First-principles data

[rev-vdW-DF2] titanium(IV) selenide (space group P63mc), (0001) in-plane biaxial strain of -1.6%: electronic density of states near the Fermi level (within about 0.2 eV) = 0.349 states/eV per atom, E_strain = 4.014 meV/atom, mean in-plane stress (negative in compression) = -1.911 GPa
[hybrid DFT (HSE06)] V6MoFe (space group Pm-3) (remark: doubtful: it includes the strain energy of another functional's geometry): enthalpy of formation = 0.2 eV atom⁻¹
[TPSSh] In5AlAs2P4 (space group P1): computed bandgap = 1.4 eV
[hybrid DFT (HSE06)] Ag2CdSiS2Se2 (space group C2): electron effective mass = 0.18 m_e
[DFT-PBEsol] Cd5MgSSe5 (space group P3m1): enthalpy of formation = -0.7 eV atom⁻¹
[EAM (force field)] Ta (space group Im-3m), +1% biaxial strain in the (111) plane, other dimensions held: E_strain = 5.225 meV/atom, mean in-plane stress (negative in compression) = 4.890 GPa
[MS-B86bl] Ir3Co2 (space group I4/mmm): magnetization M = 0.6 Bohr magnetons per atom
[DFT (r2SCAN)] TlTeS (space group P21/c): average nearest-neighbor distance at the 5-coordinate Tl site = 2.794 angstrom
[DFT-PBEsol] MoAsP (space group Pca21): average volume per atom = 16 A^3/atom
[r2SCAN+rVV10] Co5Pd3 (space group R3m), at 5 GPa: magnetization M = 1.3 Bohr magnetons per atom
[DFT-PBEsol] FePd3 (space group Pmmn), 90° spin spiral: average nearest-neighbor distance = 2.685 angstrom
[DFT (r2SCAN)] Pt4CuZn3 (space group I4/mmm), (110) in-plane biaxial strain of -1.5%: electronic density of states near the Fermi level (within about 0.2 eV) = 0.254 states/eV per atom, E_strain = 6.342 meV/atom, mean in-plane stress (negative in compression) = -4.881 GPa
[DFT-PBEsol] YCrGa5 (space group P4/mmm), antiferromagnetic order between adjacent (100) planes: average volume per atom = 18 A^3/atom
[PET-OMat-S (machine-learned potential)] strontium boride (space group Pm-3m): average volume per atom = 11 A^3/atom
[SevenNet-l3i5 (machine-learned potential)] Y2CoCu (space group P4/mmm) (remark: not the ground state): enthalpy of formation = -0.2 eV atom⁻¹
[hybrid DFT (HSE06)] MgMn4Se2Te3 (space group I-4m2), ferromagnetic order: computed bandgap = 1.8 eV